Calculated properties

crystal & space group & system & functional & remark & result & experimental value \\
\hline
Mg3ZrIr4 & P4/mmm & - & r²SCAN & - & shear modulus of elasticity 88 GPa; Young's modulus of elasticity 225 GPa & - \\
Mg6SiO8 & Fm-3m & - & GGA-PBEsol & - & shear modulus of elasticity 112 GPa; Young's modulus of elasticity 269 GPa & - \\
RbBa2P5O15 & Pc & - & r²SCAN+rVV10 & - & net spin moment 0.00 Bohr magnetons per atom & - \\
AlSe6Y3 & Cmc21 & - & r²SCAN & - & electronic part of the relative permittivity at the r²SCAN level 6.63 & - \\
LiCuGa2S4 & I-4 & - & r²SCAN & - & bulk elastic modulus 66 GPa & - \\
inverse spinel In2MgO4(100) slab & Imma & - & r²SCAN+rVV10 & - & specific surface energy 1.70 J/m2 & - \\
Ba2ClInO3 & P4/nmm & temperature: 600, bands: hse06, carriers: holes, doping: 19 & strained cells' stresses (r²SCAN) & - & longitudinal modulus C_L as entered in AMSET 120 GPa & - \\
NaZn2GaSe4 & I-42m & (101) surface & r²SCAN & - & specific surface energy 0.35 J/m2 & - \\
BiTe2Th3 & P4/mmm & - & Ziman's formula (on r²SCAN's electron-phonon coupling, with PBEsol's spin-orbit correction) & - & (1/ρ)(dρ/dT) of the phonon-limited resistivity at 300 K in r2SCAN with any SOC correction 0.343 % per K & - \\
GeTiZn2 & P4/mmm & - & r²SCAN & - & net spin moment 0.00 Bohr magnetons per atom & - \\
As2CuYb & P4/nmm & - & r²SCAN & the magnetic order is undecided & maximum local moment m_max 0.20 μ_B; μ_0M_s 0.00 T; Fermi-level spin polarization magnitude 0.00 %; magnetic energy difference ΔE = E_other − E_FM (lowest-energy other order) 0.0 meV per magnetic atom & - \\
magnetoplumbite-type Ga12O19Sr(10-10) slab & - & - & r²SCAN+rVV10 & - & specific surface energy 1.97 J/m2 & - \\
La2O5Sn & Pnma & - & r²SCAN & - & volume per atom 16.4 A^3/atom & - \\
Bi2FeNaO6 & R3 & - & r²SCAN+U & - & calculated lowest direct bandgap 1.46 eV & - \\
Mg2P4PbSi & I-4 & - & strained cells' levels (r²SCAN, without spin-orbit coupling) & - & electron deformation potential 1.1 eV & - \\
HgCdTeS & R3m & - & r²SCAN+rVV10 & - & width of the photon-energy interval showing hyperbolic behaviour 0.00 eV; CIELAB chroma 2; CIELAB L* 62; a* (CIE 1976 L*a*b*) -2; CIE b* -1; flat-surface solar absorptance 72 % & - \\
InNb3O9 & P21 & - & Boltzmann equation in r²SCAN & - & off-diagonal share of the lattice thermal conductivity at 300 K from r2SCAN Boltzmann transport 42.40 %; r2SCAN Boltzmann-transport lattice thermal conductivity anisotropy (highest/lowest direction) at 300 K 1.39; r2SCAN phonon thermal conductivity κ_ph in the direction of poorest heat conduction at 300 K 1.50 W/(m·K); r2SCAN BTE mode-averaged phonon linewidth normalized by frequency at 300 K 4.48 %; BTE-calculated mean phonon thermal conductivity κ_ph at 300 K using the r²SCAN functional 1.90 W/(m·K) & - \\
Ga5Ru3Sm2 & Ibam & - & r²SCAN & - & volume per atom 18.1 A^3/atom & - \\
MnSi2 & P4/mmm & - & r²SCAN & - & mass density 4.81 g/cm³; ΔE vs. competing phases 44 meV per atom; cohesive energy per atom 4.38 eV/atom; D(E_F) 0.35 per eV per atom & MnSi2 (phase not stated): density 5.24 g/cm³ (286 K) \\
Na3Se3Ti & C2/m & - & r²SCAN+rVV10 & - & bulk elastic modulus 28 GPa & - \\
wurtzite InP & P63mc & - & Boltzmann equation in r²SCAN+rVV10 & - & off-diagonal share of the lattice thermal conductivity at 300 K from r2SCAN Boltzmann transport 0.08 %; r2SCAN Boltzmann-transport lattice thermal conductivity anisotropy (highest/lowest direction) at 300 K 1.03; worst-direction phonon thermal conductivity k_ph at 300 K (Boltzmann transport, r2SCAN) 58.58 W/(m·K); r2SCAN BTE mode-averaged phonon linewidth normalized by frequency at 300 K 0.26 %; BTE-calculated mean phonon thermal conductivity κ_ph at 300 K using the r²SCAN functional 59.21 W/(m·K) & InP (zincblende, F-43m): thermal conductivity 0.7 W/(cm K) (300 K) \\
CaCl3Li & Cmc21 & - & HSE06+D3 & - & maximum phonon frequency ω_max at Γ (HSE06, no NAC) 410 1/cm; HSE06 IR intensity ratio I_max/ΣI 18 %; IR intensity of the strongest mode (HSE06) 217 km/mol per formula unit; ΣI_IR/V (all modes, HSE06) 9.94 km/mol per Å³ & - \\
GaO6TeY & P-31c & - & Boltzmann equation in r²SCAN & - & off-diagonal share of the lattice thermal conductivity at 300 K from r2SCAN Boltzmann transport 3.71 %; r2SCAN Boltzmann-transport lattice thermal conductivity anisotropy (highest/lowest direction) at 300 K 1.27; worst-direction phonon thermal conductivity k_ph at 300 K (Boltzmann transport, r2SCAN) 9.16 W/(m·K); r2SCAN BTE mode-averaged phonon linewidth normalized by frequency at 300 K 1.24 %; r2SCAN direction-averaged lattice thermal conductivity κ_L at 300 K 10.8 W/(m·K) & - \\
PbSiO4 & P3121 & - & r²SCAN & - & net spin moment 0.00 Bohr magnetons per atom & - \\
Mg2GeSiN4 & Pc & - & G0W0 with spin-orbit coupling & - & calculated energy band gap 5.49 eV & - \\
ordered Mg0.25Zn0.75Te & I-42m & carriers: holes & PBEsol, with HSE06's band energies & - & ρ_acoustic/ρ_total for holes, to the nearest 5% 10 %; hole density-of-states effective mass (HSE06 bands) 0.85 m0 & - \\
Cu2GeS3 & Imm2 & - & r²SCAN & - & width of the photon-energy interval showing hyperbolic behaviour 0.00 eV; CIELAB chroma 3; CIELAB L* 59; a* (CIE 1976 L*a*b*) 3; CIE b* -1; flat-surface solar absorptance 71 % & - \\
In3S6Sb & P21/m & - & r²SCAN+rVV10 & - & bulk elastic modulus 22 GPa & - \\
CdMg2S3 & Fdd2 & - & r²SCAN & - & highest piezoelectric coupling k² for thickness-longitudinal vibration 1.9 %; maximum longitudinal piezoelectric coefficient d_33 5.9 pC/N; highest longitudinal piezoelectric stress constant 0.35 C/m2; maximum effective transverse piezoelectric coefficient e31,f 0.32 C/m2; highest longitudinal piezoelectric g constant 90.3 mV m/N; max. harvester FoM e31,f²/ε 1.6 GPa & - \\
AsBiHg & R3m & - & r²SCAN+rVV10 & - & E_form 0.07 eV/atom & - \\
Al3Hf2Ru & P63/mmc & gap: HSE06 & PBEsol, with independent particles & - & film thickness required to reach an optical density of 3 at 193 nm 42 nm; film RI at 193 nm 2.05; thin-film extinction coefficient (k) at λ = 193 nm 2.50 & - \\
ordered Cd0.8Zn0.2Se & I-4 & - & r²SCAN & - & mass density 5.50 g/cm³; ΔE vs. competing phases 4 meV per atom; cohesive energy per atom 2.62 eV/atom & - \\